Calculated properties

r²SCAN predicts that InZn₂PN₄ [Pc] has a volumetric mass density of 5.97 g/cm3 and a cohesive energy per atom of 3.93 eV/atom.
r²SCAN predicts that pyrochlore Ti₂Y₂O₇ has a volumetric mass density of 4.98 g/cm3, a decomposition energy ΔE_d (compound minus competing phases) of 8 meV/atom and a cohesive energy per atom of 7.04 eV/atom. In the lab, it shows a density of 5.03 g/cm³ (pyrochlore, directly measured density).
r²SCAN+rVV10 predicts that AlGaTe₃ [Cc] has a volumetric mass density of 5.07 g/cm3, a decomposition energy ΔE_d (compound minus competing phases) of 2 meV/atom and a cohesive energy per atom of 3.31 eV/atom.
r²SCAN+U predicts that Fe₄Bi₃LaO₁₂ [Pm] has a volumetric mass density of 8.11 g/cm3 and a decomposition energy ΔE_d (compound minus competing phases) of 21 meV/atom.
r²SCAN gives GaCa₂SbO₆ [P2₁/c] a volumetric mass density of 5.33 g/cm3, a decomposition energy ΔE_d (compound minus competing phases) of -2 meV/atom and a cohesive energy per atom of 5.15 eV/atom.
r²SCAN+rVV10 predicts that GaTe [I4/mmm] has a volumetric mass density of 6.62 g/cm3, a decomposition energy ΔE_d (compound minus competing phases) of 215 meV/atom, a cohesive energy per atom of 2.97 eV/atom and a Fermi-level density of states of 0.28 per eV per atom. Measurements on GaTe (monoclinic, C2/m) find a density of 5.44 g/cm³.
r²SCAN predicts that Pa3Al [I4/mmm] has a volumetric mass density of 13.14 g/cm3, a decomposition energy ΔE_d (compound minus competing phases) of 32 meV/atom, a cohesive energy per atom of 5.81 eV/atom and a Fermi-level density of states of 1.59 per eV per atom.
r²SCAN predicts that maleevite (BaSi₂B₂O₈) has a volumetric mass density of 3.75 g/cm3, a decomposition energy ΔE_d (compound minus competing phases) of -14 meV/atom and a cohesive energy per atom of 6.57 eV/atom.
r²SCAN gives Pd5Sb2 [P63cm] (no spin) a volumetric mass density of 10.29 g/cm3, a cohesive energy per atom of 3.99 eV/atom and a Fermi-level density of states of 0.488 per eV per atom. As measured, Pd5Sb2 (stibiopalladinite, P63cm) has a density of 10.8 g/cm³ (calculated from X-ray cell).
r²SCAN+rVV10 predicts that Cs2LiSbCl6 [Fm-3m] has a volumetric mass density of 3.57 g/cm3, a decomposition energy ΔE_d (compound minus competing phases) of -3 meV/atom and a cohesive energy per atom of 3.25 eV/atom.
r²SCAN predicts that Bi₄CaO₉ [P2/c] has a volumetric mass density of 8.22 g/cm3, a decomposition energy ΔE_d (compound minus competing phases) of 25 meV/atom and a cohesive energy per atom of 4.01 eV/atom.
r²SCAN+rVV10 gives LaSr₂N₂ [R3̄m] a volumetric mass density of 4.59 g/cm3, a decomposition energy ΔE_d (compound minus competing phases) of 12 meV/atom, a cohesive energy per atom of 4.60 eV/atom and a Fermi-level density of states of 0.17 per eV per atom.
r²SCAN predicts that Lu16TaV15O64 [I-4m2] has a volumetric mass density of 6.43 g/cm3, a decomposition energy ΔE_d (compound minus competing phases) of 11 meV/atom and a cohesive energy per atom of 6.68 eV/atom.
r²SCAN gives Zr₂HfN₄ [Cmc2₁] a volumetric mass density of 8.16 g/cm3, a decomposition energy ΔE_d (compound minus competing phases) of 16 meV/atom and a cohesive energy per atom of 7.09 eV/atom.
r²SCAN+rVV10 predicts that HfLa₃Sb₅ [P6₃/mcm] has a volumetric mass density of 7.85 g/cm3, a decomposition energy ΔE_d (compound minus competing phases) of -37 meV/atom, a cohesive energy per atom of 4.92 eV/atom and a Fermi-level density of states of 0.31 per eV per atom.
r²SCAN gives Al₄Pu [Imma] a volumetric mass density of 6.22 g/cm3, a decomposition energy ΔE_d (compound minus competing phases) of 2 meV/atom, a cohesive energy per atom of 3.84 eV/atom and a Fermi-level density of states of 0.67 per eV per atom. Experiment gives it a density of 6.02 g/cm³ (UAl4 type, X-ray).